Simulation summary

Calculations on orthorhombic Ir6Lu2YCa3 (Cmmm) with LDA yield a density of electronic states g(E) within roughly 0.4 eV on either side of the Fermi level of 0.429 states/eV per atom. With LDA, we obtain for trigonal MoPt3Se2Te6 (P3m1) a density of electronic states g(E) within roughly 0.4 eV on either side of the Fermi level of 0.491 states/eV per atom. With r2SCAN+D3(BJ)-ATM, we obtain for tetragonal Cd4Ca4SiGe3 (I4mm) (remark: doubtful) a density of electronic states g(E) within roughly 0.4 eV on either side of the Fermi level of 0.181 states/eV per atom. Calculations on HfMoGe (Pnma) (+1.5% biaxial strain in the (100) plane) with PBEsol yield a density of electronic states g(E) within roughly 0.4 eV on either side of the Fermi level of 0.477 states/eV per atom, a strain energy Es of 7.346 meV/atom and a mean in-plane normal stress in the tension-positive convention of 4.604 GPa. Calculations on tetragonal Ge13C (I-4m2) (+2% biaxial strain parallel to (001), zero out-of-plane strain) with HSE06 yield a density of electronic states g(E) within roughly 0.4 eV on either side of the Fermi level of 0.050 states/eV per atom, a strain energy Es of 9.503 meV/atom and a mean in-plane normal stress in the tension-positive convention of 3.426 GPa. With PBEsol, we obtain for orthorhombic PtRuO4 (Cmmm) a density of electronic states g(E) within roughly 0.4 eV on either side of the Fermi level of 0.557 states/eV per atom. With PBEsol, we obtain for hexagonal Al9Pt2Sr (P6/mmm) (in the SrCo2Al9 lattice) a density of electronic states g(E) within roughly 0.4 eV on either side of the Fermi level of 0.340 states/eV per atom. Calculations on tetragonal Sn13C (I-4m2) with HSE06 yield a density of electronic states g(E) within roughly 0.4 eV on either side of the Fermi level of 0.146 states/eV per atom.